Simulation summary

Calculations on monoclinic CBr4 (space group C2/c) (pressurized to 4 GPa) with HSE06+D3(BJ) yield a computed band gap Eg of 3.73 eV.
With HSE06+D3(BJ), we obtain for triclinic C6H16O14 (space group P-1) (-1.5% biaxial strain parallel to (001), zero out-of-plane strain) a computed minimum direct band gap of 7.094 eV and a harmonic average of the effective mass of holes over crystal directions of 1.698 mₑ.
With PBEsol, we obtain for Na2Fe2OSe2 (space group I4/mmm) (spins parallel) a cell volume per atom of 16.9 A^3/atom.
With mBEEF, we obtain for Ta3Nb (space group Cmcm) (+3.38% shear strain between [001] and [100]) an average DOS within approximately ±0.2 eV of the Fermi level of 1.353 states/eV per atom.
With LAK, we obtain for NiPt2PdSi4 (space group Pm) an average DOS within approximately ±0.2 eV of the Fermi level of 0.274 states/eV per atom.
With PET-OMat-S (machine-learned potential), we obtain for tetragonal Pt2NiAl3 (space group P-4m2) a cell volume per atom of 16.8 A^3/atom.
With HSE06, we obtain for rhombohedral SbN3 (space group R3) a computed minimum direct band gap of 1.717 eV.
With MS-PBEl, we obtain for monoclinic Y2FeC2 (space group C2/m) ((001) plane strained biaxially by +3%) a computed band gap Eg of 0.00 eV.